Calculated properties

Task: estimate the r²SCAN result for a Zn atom (bonded to 4 O; 3.27 Å from the defect) at interstitial H (charge -1; as a hydroxyl; nearest metals Zn at 2.5 Å, Zn at 2.6 Å, Ga at 2.7 Å, In at 2.9 Å and Zn at 3.0 Å) in a-InGaZnO (In:Ga:Zn = 1:1:2) (remark: not checked against measurements; a learned potential made the glass; metals trap two of the electrons, and in HSE06 such forms are almost never as stable as charge +1; includes a lasting rearrangement of the glass; without the cell's charged background, about 0.2 eV higher per unit of positive charge; with the core hole its sign may differ).
Answer: Zn 1s binding energy shift in the initial-state approximation, relative to the Zn mean in the pristine film 0.30 eV and Zn 1s BE shift (initial state only, same atom, defective minus pristine) 0.21 eV

Q: What does HSE06 on r2SCAN geometries give for an O atom (bonded to 4 Zn; 3.92 Å from the defect) at interstitial H (charge +1; as a hydroxyl; nearest metals Zn at 2.3 Å, Zn at 2.5 Å, Zn at 2.5 Å, In at 2.6 Å and Zn at 2.7 Å) in amorphous In-Zn oxide (In:Zn = 1:2) (remark: such values missed their lab check; a learned potential made the glass)?
A: The C_Q(¹⁷O) is 1.26 MHz.

Q: What does LC-ωPBE-D3(BJ)/SMD//B3LYP-D4 give for the aqueous cleavage of the Si-N bond of SiCl(OH)2-NHSiH3 (a cluster model of nitride with leftover Cl) by HF with H3PO4 (3 further explicit waters, etchant at 1 mol/L, its parts already together, associative path) (remark: this method missed its lab check; in ωB97M-V/SMD it lies below a neighboring minimum, so is no barrier from that side)?
A: The ΔG_TS1 referenced to the separate reactants (Si–O bond making and H transfer, T = 25 °C) is 39.2 kJ/mol and the Gibbs free energy change from the isolated reactants to the second transition state (hydrogen transfer) at 25 °C is 42.1 kJ/mol.

Task: estimate the r²SCAN result for As on Ga's site next to B on Ga's site in zinc-blende GaAs in F-43m (charge +1, Cs symmetry, atom: the defect's B, with 4 As as neighbours).
Answer: highest single-atom vibrational wavenumber with all other atoms frozen 485 1/cm, second-highest vibrational wavenumber from the single-atom partial Hessian (all other atoms frozen) 482 1/cm and lowest principal Einstein frequency of the atom with the rest of the lattice held fixed 474 1/cm

Task: estimate the GGA-PBEsol result for a 4-atom Pt cluster on bare rutile TiO2(110) (unreacted with the surface) (remark: the same calculation in r2SCAN+rVV10 missed its lab check; depends on the slab's thickness).
Answer: energy difference between heaped or upright and flat-lying structures (former minus latter) 0.11 eV

Q: What does r²SCAN give for a Ga atom (with a share of the trapped electrons; neighbours O at 1.90, 1.92 and 1.93 Å; nearest metal Ga at 2.42 Å; 1.61 Å from the defect) at an O vacancy with one H 3.6 Å away (charge -1; as H on metal; the missing O was bonded to 2 Ga and 1 Zn; the metals nearest to the vacant site are Ga at 1.5 Å, Ga at 1.6 Å, Zn at 2.1 Å, Ga at 3.2 Å and Ga at 3.2 Å) in amorphous Ga-Zn oxide (Ga:Zn = 2:1) (remark: such values missed their lab check; a learned potential made the glass; metals trap two of the electrons; includes a lasting rearrangement of the glass)?
A: The C_Q (e²qQ/h) of ⁷¹Ga is -23.9 MHz and the electric field gradient asymmetry parameter is 0.52.

Q: What does HSE06 on r2SCAN geometries give for a Zn atom (bonded to 4 O at 1.95 to 2.04 Å) in non-crystalline In-Zn oxide of metal composition In:Zn = 1:5 (defect-free, quenched sample 3) (remark: such values missed their lab check; a learned potential made the glass)?
A: The ⁶⁷Zn NMR quadrupolar coupling parameter C_Q is 16.3 MHz.

Task: estimate the HISS result for one water molecule incorporated either molecularly or dissociatively (two OH) in amorphous GaZnO of composition Ga:Zn = 1:1 (at a site beside a void where it rests at charge 0 as two hydroxyls, with O bonded to Zn at 2.01 Å, Zn at 2.04 Å, Zn at 2.07 Å, and O bonded to Zn at 1.95 Å, Zn at 1.97 Å, Zn at 2.15 Å) (remark: a learned potential made the glass; not checked against measurements, and a related check on crystals missed; one site in one model; includes a lasting rearrangement of the glass).
Answer: energy of two hydroxyls relative to the intact molecule -1.00 eV

Q: What does r2SCAN+rVV10 give for a shorted capacitor of tetragonal (P4mm) PbZr0.5Ti0.5O3 (001) between Rh(001) electrodes (17 cation planes thick, ending in (Zr,Ti)O2, ordered alloy, fcc Rh strained to fit the film, abrupt single-domain model, planes counted from the interface that the polarization points away from) (remark: not checked against measurements; the electrode is strained by up to 6.0%)?
A: The average atoms-in-molecules (AIM) charge per cation in cation layer 1 is 2.37 e, the average atoms-in-molecules (AIM) charge per cation in cation layer 2 is 1.41 e, the average atoms-in-molecules (AIM) charge per cation in cation layer 3 is 2.46 e, the average atoms-in-molecules (AIM) charge per cation in cation layer 4 is 1.40 e, the average atoms-in-molecules (AIM) charge per cation in cation layer 5 is 2.46 e and the average atoms-in-molecules (AIM) charge per cation in cation layer 6 is 1.40 e.

Q: What does LC-ωPBE-D3(BJ)/SMD//B3LYP-D4 give for the aqueous cleavage of the Si-C bond of Si(OH)2-CH2 in the ring Si(OH)2CH2(SiH2CH2)2 (a cluster model of SiC or SiCO) by HF (3 further explicit waters, etchant at 1 mol/L, associative path) (remark: this method missed its lab check; a lower path may exist)?
A: The Gibbs free energy barrier at 25 °C (largest rise from the reactants or any preceding minimum) is 183.1 kJ/mol and the log₁₀(k_TST/s⁻¹) per bond (25 °C, [etchant] = 1 M) is -19.3.

Task: estimate the transition-state theory on HSE06-D3(BJ)//r2SCAN+rVV10 with a ωB97M-V cluster correction result for the reaction NH3(g) → NH2* + H* (dissociative adsorption) at the two atoms of one dimer (bare Ge and bare Ge) on Cl-terminated Ge(001)-(2×1) except at the reaction site (2.56 nm² cell) (remark: r2SCAN+rVV10 missed its lab check on barriers).
Answer: log10 k_ads→TS (k in s⁻¹) at 300 °C -2.7, log10 k_ads→TS (k in s⁻¹) at 400 °C -0.5 and log10 k_ads→TS (k in s⁻¹) at 500 °C 1.3

Task: estimate the CCSD(T)//ωB97X-D3(BJ) result for gas-phase Ta(vinyl)Cl₄ → TaCl₄ + C₂H₃ (remark: not checked against measurements).
Answer: bond dissociation energy D_0 2.74 eV

Q: What does GGA-PBEsol give for monoclinic P21/c Hf₀.₅Zr₀.₅O₂ co-doped with Al (6.25%) and P (6.25%) on the cation sublattice (stress-free, one quasi-random Hf14Zr14Al2P2O64 cell) (remark: not checked against measurements; a more distorted form of the stress-free monoclinic phase is lower)?
A: The mean optical dielectric constant is 4.87.

Task: estimate the binary-encounter-Bethe (BEB) theory on Hartree-Fock orbitals with an ωB97M-V threshold result for gaseous YCl2(NiPr2) (name: dichloro(diisopropylamido)yttrium) (remark: not checked against measurements).
Answer: peak value of the total electron ionisation cross-section Q_ion 27.5 Å² and electron energy at the peak of the ionisation cross section 74 eV

Task: estimate the PBEsol on HSE06 geometries result for scandium replacing hafnium neighboring nitrogen replacing oxygen in orthorhombic HfO₂ (hafnium dioxide) in Pca2₁, #29 (charge +3, spin 1/2, on the O site with 3 Hf at a mean 2.10 Å, about C1 symmetry, nucleus: Hf with 6 O at 2.04 to 2.23 Å and 1 N at 2.30 Å, 2.3 Å from the atom with the most spin) (remark: the electron may be partly the host's own).
Answer: Voronoi spin population of the atom 0.006 electrons

Task: estimate the HSE06 ΔSCF on r2SCAN geometries result for a hydroxyl's O at an O vacancy holding two H (charge +2) in a-InGaZnO (In:Ga:Zn = 2:1:1) (remark: a learned potential made the glass; without the cell's charged background, about 0.2 eV higher per unit of positive charge; some sites include a lasting rearrangement of the glass).
Answer: average O 1s binding energy shift of 8 sites with respect to the O average in the defect-free film 1.70 eV, E_b(O 1s, lowest of 8 sites) − E_b(O 1s, defect-free film mean) 1.20 eV and maximum ΔE_B(O 1s) over 8 sites, referenced to the mean for O in the defect-free film 2.13 eV

Task: estimate the PBEsol ΔSCF on r2SCAN+rVV10 geometries result for a surface In atom (bonded to 3 P, and to O of the adsorbate; 0.5 Å below the adsorbate-free surface's top heavy atom) beside intact adsorbed HCOOH on clean InP(110) (coverage 0.68 per nm²) (remark: its lab check passed, but had no case like this).
Answer: indium 3d5/2 core-electron binding energy shift (ΔCEBE) from the same level in the substrate 0.13 eV

Task: estimate the harmonic transition-state theory on rev-vdW-DF2 result for the reaction PF2* → PF* + F* on Si-terminated Mo5Si3(110) (remark: this method missed its lab check on barriers).
Answer: lg(k_fwd/s⁻¹) at 200 °C 4.2, lg(k_fwd/s⁻¹) at 300 °C 5.7, lg(k_fwd/s⁻¹) at 400 °C 6.7 and 300 °C reverse rate constant per site at unit coverages, log10(k/s⁻¹) 4.6

Task: estimate the PBEsol on HSE06 geometries result for Cl on O's site next to Ga on Al's site in alpha-Al2O3 in R-3c (charge +2, spin 1/2, about C1 symmetry, nucleus: Ga with 4 O at 1.80 to 2.11 Å and 1 Cl at 2.33 Å, part of the defect, 2.63 Å from the atom with the most spin) (remark: the isotropic part lacks core polarization).
Answer: isotropic hyperfine parameter a(⁶⁹Ga) -11.0 MHz and ⁶⁹Ga anisotropic hyperfine parameter b (A∥ = a + 2b) 0.71 MHz

Task: estimate the harmonic transition-state theory on RPBE//rev-vdW-DF2 result for the reaction Ru(CH2CHCHCH2)(PhEt)* → Ru(CH2CHCHCH2)* + PhEt* on Ru(10-15) precovered with 11.8 H per nm² (1.69 nm² cell, PhEt: ethylbenzene) (remark: an adsorbate's ring lies on the surface, and has nearly left its metal; may be too fast, as any rise to the separated fragments isn't counted).
Answer: lg(k_fwd/s⁻¹) at 200 °C 11.7, lg(k_fwd/s⁻¹) at 300 °C 11.9 and lg(k_fwd/s⁻¹) at 400 °C 12.1

Q: What does r²SCAN give for an O atom (bonded to 2 In and 1 Ga; to 2 In and 2 Ga without the defect; 2.75 Å from the defect) at an O vacancy holding one H (charge +1; as H on metal; the missing O was bonded to 3 In and 1 Ga; nearest metals In at 2.0 Å, In at 2.1 Å, Ga at 2.4 Å, In at 2.6 Å and In at 3.8 Å) in non-crystalline In-Ga oxide of metal composition In:Ga = 1:1 (remark: not checked against measurements; a learned potential made the glass; without the cell's charged background, about 0.2 eV higher per unit of positive charge; with the core hole its sign may differ)?
A: The O 1s binding energy shift in the initial-state approximation, relative to the O mean in the pristine film is 0.26 eV and the O 1s BE shift (initial state only, same atom, defective minus pristine) is 0.11 eV.

Q: What does rev-vdW-DF2 give for the loss of one H atom from adsorbed CF₃CHO to the Ir(111) surface, leaving CF₃CO* and H*, at an iodine precoverage of 2.9 atoms per nm² (1.03 nm² cell) (remark: not checked against measurements)?
A: The ΔE_r (each adsorbed species calculated separately) is -0.51 eV.

Task: estimate the DFT-LDA result for monolayer CuBiP₂Se₆ with a CuInP₂S₆-type structure (in a form with no polar shift, on the polar form's lattice) (remark: not checked against measurements).
Answer: E_rel (reference: polar phase) 48.41 meV per 10-atom cell

Task: estimate the HSE06 on r2SCAN geometries result for a Ga atom (bonded to 4 O; 3.94 Å from the defect) at interstitial H (charge -1; as a hydroxyl; nearest metals Ga at 2.4 Å, Ga at 2.5 Å, In at 2.6 Å, In at 2.7 Å and Zn at 3.2 Å) in a-InGaZnO (In:Ga:Zn = 3:1:2) (remark: such values missed their lab check; a learned potential made the glass; it may ionize in a larger cell; metals trap two of the electrons, and in HSE06 such forms are almost never as stable as charge +1).
Answer: C_Q (e²qQ/h) of ⁷¹Ga -16.5 MHz

Task: estimate the G0W0 from r2SCAN + r2SCAN+rVV10 relaxation energies result for erbium replacing molybdenum in rhombohedral molybdenum(IV) sulfide (remark: the carriers may be the host's own; not converged with the cell's size; not checked against measurements; 4f levels left out).
Answer: (-/2-) defect level above the top of the valence band 0.80 eV

Task: estimate the optB88-vdW//rev-vdW-DF2 result for the reaction CH3Cl* → CH3* + Cl* on Hf/N-terminated HfN(100) (remark: the same calculation in rev-vdW-DF2 missed its lab check).
Answer: activation energy from the adsorbed reactant 0.07 eV and saddle-point energy with respect to the gaseous reactant -0.58 eV

Task: estimate the HSE06-D3//r2SCAN+rVV10 result for pyridine adsorbed on Si(111), with one OH on each top Si atom (coverage 0.87 per nm², intact) (remark: not checked against measurements; an idealized termination).
Answer: energy of adsorption, negative when adsorption is favorable -0.69 eV

Q: What does DD-PBE0 on HSE06 geometries give for a vacancy on the nitrogen sublattice neighboring magnesium replacing aluminum in AlN (aluminium nitride) (charge +1, spin 1/2, about Cs symmetry)?
A: The net unpaired spin on all aluminum atoms combined is 0.57 electrons, the net unpaired spin on all magnesium atoms combined is 0.15 electrons and the net unpaired spin on all nitrogen atoms combined is 0.27 electrons.

Q: What does optB86b-vdW on r2SCAN geometries give for germanium replacing tungsten in tetragonal WSi₂ (tungsten silicide) in I4/mmm, #139 (remark: not checked against measurements; may not be converged with the cell's size)?
A: The dissolution energy of Ge with elemental bulk Ge and W as reference states is 5.14 eV.

Q: What does PBEsol on r2SCAN+rVV10 geometries give for a superlattice of alternating (111) layers of perovskite BaTiO₃ and BaZrO₃ (2 and 2 cation planes in turn, stress-free, space group Cm, pseudocubic axes a ≤ b ≤ c) (remark: not checked against measurements)?
A: The mean Z*_aa(Zr) is 6.55 e, the mean Zr BEC along b is 6.55 e, the mean Zr Born charge Z* parallel to the c axis is 6.50 e, the mean Z*_aa(O) is -3.11 e, the mean O BEC along b is -3.11 e and the mean O Born charge Z* parallel to the c axis is -3.07 e.

Task: estimate the r2SCAN+rVV10 result for polar orthorhombic (Pca21) Hf₀.₅Zr₀.₅O₂ with Sr on 6.25% of the cation sites and W on 6.25% of the cation sites (stress-free, one quasi-random Hf14Zr14Sr2W2O64 cell).
Answer: average Born effective charge of Sr 2.64 e, average Born effective charge of Hf 5.28 e, average Born effective charge of Zr 5.36 e, average Born effective charge of W 6.66 e and average Born effective charge of O -2.62 e

Task: estimate the LAK ΔSCF on r2SCAN geometries result for a random atom in amorphous In-Ga-Zn oxide (In:Ga:Zn = 2:1:3) (defect-free) (remark: not checked against measurements; a learned potential made the glass).
Answer: average O 1s binding energy shift of 56 sites with respect to the O average in the defect-free film 0.02 eV, E_b(O 1s, lowest of 56 sites) − E_b(O 1s, defect-free film mean) -1.17 eV, maximum ΔE_B(O 1s) over 56 sites, referenced to the mean for O in the defect-free film 0.83 eV, O 1s XPS BE shift variability between sites (1 SD, n = 56) 0.41 eV, mean O 1s binding-energy shift of the 3 sites coordinated by 1 Ga and 2 Zn, referenced to the mean for O in the defect-free film -0.05 eV and mean O 1s binding-energy shift of the 3 sites coordinated by 1 Ga and 3 Zn, referenced to the mean for O in the defect-free film 0.38 eV